r2SCAN predicts that Fe2 Ge4 La1 Y1 in Pm has a resistivity–mean free path product along the worst axis of 39.5 ×10⁻¹⁶ Ω m².
r2SCAN predicts that Ba1 Ga2 Pt5 in Immm has a volume of 18.4 Å^3/atom.
r2SCAN+rVV10 predicts that DyTlPo2 in R-3m has a m_h (∥ ab) of 0.23 m_e and a hole effective mass along c of 0.12 m_e.
r2SCAN predicts that Cu2 In1 Sc8 in C2/m has a Sc 3d partial density of states at the Fermi level per eV per Sc atom of 0.70, a Cu 3d partial density of states at the Fermi level per eV per Cu atom of 0.064, an In 5s partial density of states at the Fermi level per eV per In atom of 0.015 and an In 5p partial density of states at the Fermi level per eV per In atom of 0.26.
r2SCAN gives Ni4 Tl1 Yb1 in F-43m an electric field gradient V_zz at Yb of 0.00 ×10²¹ V/m², an electric field gradient V_zz at Ni of -2.37 ×10²¹ V/m², an EFG asymmetry (Ni) of 0.00, a magnitude of the Ni quadrupole coupling constant of 9.28 MHz, a frequency of the uppermost Ni NQR line of 4.64 MHz and an electric field gradient V_zz at Tl of 0.00 ×10²¹ V/m².
r2SCAN predicts that As1 Cu1 N1 U1 in P4/nmm has an avg. Bader vol. (U) of 17.3 Å^3, an avg. Bader vol. (Cu) of 12.7 Å^3, an avg. Bader vol. (As) of 20.7 Å^3 and an avg. Bader vol. (N) of 10.8 Å^3.
r2SCAN+U gives Ba1 Ca1 Co1 F6 in P-31c an energy above the convex hull of 75 meV per atom and a density ρ of 3.78 g/cc.
r2SCAN+U predicts that Li2VO(SO4)2 in I4cm has a magnitude of the V quadrupole coupling constant of 7.42 MHz, a frequency of the uppermost V NQR line of 1.59 MHz, an electric field gradient V_zz at S of -3.07 ×10²¹ V/m², an EFG asymmetry (S) of 0.40, a magnitude of the S quadrupole coupling constant of 5.15 MHz and a frequency of the uppermost S NQR line of 2.64 MHz.